GaCrVO4F (C2/m)
functional: r2SCAN+U
K<sub>0</sub>: 105 GPa